## trigonal Th2SiTe2 [P-3m1, trigonal]
r²SCAN+rVV10 results
formation energy per atom: -1.03 eV per atom